Calculated properties

ordered Cs0.25K0.75NaSe (P-43m)
functional: HSE06
remark: doubtful: it includes the strain energy of another functional's geometry
mixing energy relative to KNaSe and CsNaSe in the F-43m structure: 7.687 meV per atom

ordered Cs0.5K0.5NaSe (P-4m2)
functional: RPBE
remark: doubtful: it includes the strain energy of another functional's geometry
mixing energy relative to KNaSe and CsNaSe in the F-43m structure: 8.765 meV per atom